Calculated properties

Within r²SCAN, MoN on O-terminated diamond(111) is found to have an areal energy density of the interface of -3.20 J/m2.
Within r2SCAN with spin–orbit coupling, MnFe$_{4}$Si$_{3}$ in Amm2, No. 38 is found to have a m$_{orb}$(Mn) for M ∥ c of 0.022 Bohr magnetons and an orbital magnetic moment of manganese with spins along the b axis of 0.024 Bohr magnetons.
Na2AgHgCl5 in Cmc21 was studied in r2SCAN+rVV10, where its EFG V$_{zz}$ (Hg) equals -20.7 ×10²¹ V/m², its quadrupole asymmetry parameter for mercury equals 0.00, its Hg quadrupolar coupling constant C$_{Q}$ (absolute value) equals 194 MHz and its highest nuclear quadrupole resonance frequency of mercury equals 97.0 MHz.
LiMnBr$_{4}$ in P2/m, No. 10 was studied in r²SCAN, where its spin wave stiffness D equals 104 meV Å² and its A$_{ex}$ equals 1.1 pJ/m.
Within r2SCAN+rVV10 with HSE06 band edges, the Si$_{3}$N$_{4}$(10−10) (α-silicon nitride type)/Zn(0001) interface is found to have an n-type SBH of 3.80 eV.
CrIrO$_{4}$ in Cmmm, No. 65 was studied in r2SCAN+U, where its Ir quadrupolar coupling constant C$_{Q}$ (absolute value) equals 394 MHz and its highest nuclear quadrupole resonance frequency of iridium equals 197 MHz.
AgMgInSe$_{3}$ in Cm, No. 8 was studied in r2SCAN+rVV10, where its rms displacement of Ag along the a axis at 298 K equals 0.196 angstrom, its RMS atomic displacement (Ag, b axis, 298 K) equals 0.215 angstrom, its rms displacement of Ag along c at 298 K equals 0.198 angstrom, its rms displacement of Mg along the a axis at 298 K equals 0.139 angstrom, its RMS atomic displacement (Mg, b axis, 298 K) equals 0.139 angstrom and its rms displacement of Mg along c at 298 K equals 0.139 angstrom.
Au$_{5}$Sn in R32, No. 155 was studied in r²SCAN, where its square root of the per-axis mean-square displacement (MSD) of Au at 298 K equals 0.131 angstrom and its square root of the per-axis mean-square displacement (MSD) of Sn at 298 K equals 0.118 angstrom.